Calculated properties

We ran optPBE-vdW on ZrPt2Si2(100) surface (space group P4/nmm, #129) (3.9 Å thick) (remark: doubtful) and found that its density of states within about 0.2 eV of the Fermi level is 0.720 states/eV per atom.
We ran DFT-HSE06 on Y3GeTe2 (space group P-3m1) and found that its density of states within about 0.2 eV of the Fermi level is 0.285 states/eV per atom.
When the (001) surface of Ni2Al5 (space group C2/c) (13.2 Å film) is calculated with DFT-HSE06, the density of states within about 0.2 eV of the Fermi level is 0.315 states/eV per atom.
When Y3AgZn2(101) surface (space group P4/mmm, #123) (10.1 Å thick) is calculated with DFT-PBEsol, the density of states within about 0.2 eV of the Fermi level is 1.008 states/eV per atom.
We ran DFT-PBEsol on the (100) surface of TaPd (space group P4/nmm) (4.9 Å film) and found that its density of states within about 0.2 eV of the Fermi level is 1.004 states/eV per atom.
When PdCu2Sn2(11-20) surface (space group P-6m2, #187) (8.8 Å thick) is calculated with DFT-r2SCAN (remark: doubtful), the density of states within about 0.2 eV of the Fermi level is 0.468 states/eV per atom.
We ran rVV10 on a sheet of Hf2NbSnS8 (space group P2/m) (1 layer) and found that its density of states within about 0.2 eV of the Fermi level is 0.282 states/eV per atom.
When a (110) surface slab of Hf3RuPd2 (film thickness ~9 Å) is calculated with DFT-r2SCAN, the density of states within about 0.2 eV of the Fermi level is 0.680 states/eV per atom.
We ran SG4 on In2GeSTe2(110) surface (space group I4mm, #107) (5.9 Å thick) (remark: doubtful) and found that its density of states within about 0.2 eV of the Fermi level is 0.384 states/eV per atom.
When LaCuIn3(100) surface (space group I4mm, #107) (4.5 Å thick) is calculated with DFT-r2SCAN (remark: doubtful), the density of states within about 0.2 eV of the Fermi level is 0.585 states/eV per atom.
We ran DFT-r2SCAN on FeAuZn(101) surface (space group P4/nmm, #129) (11.3 Å thick) and found that its density of states within about 0.2 eV of the Fermi level is 0.480 states/eV per atom and its largest spin moment on one atom is 3.121 μB.
When IrGe(110) surface (space group Pnma, #62) (4.5 Å thick) is calculated with DFT-HSE06, the density of states within about 0.2 eV of the Fermi level is 0.568 states/eV per atom.
We ran optB88-vdW on Ta2NbCN2(11-20) surface (space group P3m1, #156) (4.4 Å thick) and found that its density of states within about 0.2 eV of the Fermi level is 0.886 states/eV per atom.
We ran DFT-PBEsol on Ta2WMn(001) surface (space group Pmma, #51) (8.8 Å thick) and found that its density of states within about 0.2 eV of the Fermi level is 0.829 states/eV per atom.
We ran r2SCAN-L on a (10-11) film of Fr2BiF6 (about 8 Å thick (on the ordered crystal's own axes)) and found that its density of states within about 0.2 eV of the Fermi level is 0.573 states/eV per atom.
When the (100) surface of CaInN (space group P4/nmm) (10.9 Å film) is calculated with r2SCAN+D3(BJ), the density of states within about 0.2 eV of the Fermi level is 0.145 states/eV per atom.
When the (001) surface of BaMg2Au (space group Cmcm) (16.8 Å film) is calculated with DFT (LDA), the density of states within about 0.2 eV of the Fermi level is 0.604 states/eV per atom.
We ran WC on TiNbC(11-20) surface (space group R3m, #160) (7.7 Å thick) and found that its density of states within about 0.2 eV of the Fermi level is 0.934 states/eV per atom.
We ran DFT-HSE06 on TaWMo2(100) surface (space group Immm, #71) (11.1 Å thick) and found that its density of states within about 0.2 eV of the Fermi level is 0.542 states/eV per atom.
We ran DFT-HSE06 on CaMg5La4 (space group P4/mmm, #123) and found that its density of states within about 0.2 eV of the Fermi level is 0.782 states/eV per atom.
When HfZr2NbN4 (space group P4/mmm, #123) is calculated with SG4, the density of states within about 0.2 eV of the Fermi level is 0.321 states/eV per atom.
We ran HSE12 on Ta7V6(10-11) surface (space group R-3m, #166) (8.6 Å thick) and found that its density of states within about 0.2 eV of the Fermi level is 0.598 states/eV per atom.
We ran DFT-HSE06 on TiV2Mo (space group Fm-3m, #225) and found that its density of states within about 0.2 eV of the Fermi level is 1.407 states/eV per atom and its mean Fermi velocity is 4.386 10⁵ m/s.
We ran WC on the (110) surface of TaCo (space group Cmcm) (12.7 Å film) and found that its density of states within about 0.2 eV of the Fermi level is 1.090 states/eV per atom.
When a (110) film of Ag3CuAl2 (about 9 Å thick (on the ordered crystal's own axes), with Pt for the outermost Ag) is calculated with vdW-DF2 (remark: doubtful), the density of states within about 0.2 eV of the Fermi level is 0.266 states/eV per atom.
When V9Ir (space group C2/m, #12) is calculated with DFT (LDA), the density of states within about 0.2 eV of the Fermi level is 1.169 states/eV per atom.
When Sc2HfCu(110) surface (space group P4/mmm, #123) (8.9 Å thick) is calculated with DFT-PBEsol, the density of states within about 0.2 eV of the Fermi level is 1.192 states/eV per atom.
We ran DFT (LDA) on V4CrCo(110) surface (space group P4/mmm, #123) (8.2 Å thick) and found that its density of states within about 0.2 eV of the Fermi level is 1.294 states/eV per atom.
When Y2InSn2(100) surface (space group P4/mbm, #127) (11.6 Å thick) is calculated with HISS (remark: doubtful), the density of states within about 0.2 eV of the Fermi level is 0.335 states/eV per atom.
We ran DFT (LDA) on BaIr4Si4 (space group I4/m) and found that its density of states within about 0.2 eV of the Fermi level is 0.310 states/eV per atom.
When a sheet of TaPtS2Se2 (space group Cm) (3 layers) is calculated with BEEF-vdW, the density of states within about 0.2 eV of the Fermi level is 0.660 states/eV per atom.
When SrPtSb (space group P-6m2, #187) is calculated with DFT-r2SCAN, the density of states within about 0.2 eV of the Fermi level is 0.476 states/eV per atom and the mean Fermi velocity is 6.428 10⁵ m/s.